Q: What does DFT (r2SCAN) give for the (110) face of CsCl-type GaIr (space group Pm-3m)?
A: The adsorption energy of CO by r2SCAN is -1.96 eV.

Q: What does DFT (r2SCAN) give for the (10-1) face of TaZr2C2 (space group C2/c) (slab: large)?
A: The adsorption energy of CO by r2SCAN is -4.16 eV.